DFT results

HSE06 predicts that the Hg_Zr defect in monoclinic zirconia (charge state -1, total spin 1/2, approximate point group C1) (remark: this charge is never the stable one) has a net unpaired spin on all mercury atoms combined of 0.19 electrons, a net unpaired spin on all oxygen atoms combined of 0.82 electrons and a net unpaired spin on all zirconium atoms combined of -0.01 electrons.